Calculations on CH₃CH₂I* → C₂H₅* + I* on Mo(110) precovered with 3.6 PF₃/nm² (slab cell with a surface area of 1.12 nm²) with rev-vdW-DF2 (remark: further bonds break past the saddle) yield a length of the breaking C-I bond in the transition state of 2.85 Å, a modulus of the imaginary harmonic frequency of the transition structure on a rigid slab of 64 1/cm, a Bader charge on the adsorbate in the transition state (net) of -0.16 e and an E_ZPE(TS) − E_ZPE(IS) of -0.12 eV.